First-principles data

According to r2SCAN, MgLaYO₄ (space group #107) has a formation energy of -3.48 eV per atom.